First-principles data

* Cr2MnCo (P4mm): r2SCAN meta-GGA real permittivity ε′ at 633 nm 12, imaginary relative permittivity (2nk) at 633 nm 29
* NiCuSb2 (P-3m1, No. 164): r2SCAN meta-GGA plasma frequency ω_p 6.23 eV, root-mean-square Fermi velocity 8.83 ×10⁵ m/s, figure of merit ρ_0λ 11.7 ×10⁻¹⁶ Ω m², minimum plasma frequency 5.15 eV, max. plasma freq. 6.70 eV, resistivity scaling figure of merit ρλ for the best axis 10.4 ×10⁻¹⁶ Ω m²
* Na2CdUTe4 (P2/m, No. 10): r2SCAN+rVV10 hole effective mass along [010] 1.1 m_e, effective mass of holes in a direction inclined at 9° to [10−1] 5.8 m_e, effective mass of holes in a direction inclined at 6° to [101] 13 m_e
* BaGeV2O8 (C2/m, No. 12): r2SCAN meta-GGA VB1–VB2 splitting 0.22 eV
* Ba2CuAl7 (P-4m2, No. 115): r2SCAN meta-GGA density of states at the Fermi level 0.34 per eV per atom
* PbCd2CoF8 (P2/m): r2SCAN+U shifted to the HSE06 gap RI (long-wavelength limit) 1.68, high-frequency dielectric constant ε_∞ 2.84, n at 589 nm 1.71, static electronic birefringence 0.012, birefringence at 589 nm 0.013, Abbe number 43
* double perovskite Eu2HoTaO6: r2SCAN meta-GGA number of 5d electrons per tantalum atom in filled states 2.4, occupied Ta 5d band center relative to the valence band maximum -7.04 eV, number of 2p electrons per oxygen atom in filled states 4.9, occupied O 2p band center relative to the valence band maximum -5.60 eV
* TlLuS2 (P63/mmc, No. 194): HSE06 hybrid DFT calculated direct band gap 3.03 eV, calculated band gap with SOC 1.50 eV, calculated spin-orbit-corrected direct band-gap energy 2.88 eV